Calculations on fcc Cu asymmetric Σ75 grain boundary (3 -4 0)/(2 -11 10) (52.2°) with interstitial F (ML-potential energy ranking 9 of 62 (1 = lowest energy), solute loading 1.04 atoms per nm²) with DFT (PBEsol) (remark: not checked against measurements) yield a ΔE_seg (reference: solute at its most stable site in bulk Cu, negative = favourable) of -0.96 eV.